First-principles data

At the r²SCAN level, Li6Tl2Si (space group Cmmm) shows a magnetic moment of 0.0 μB/atom.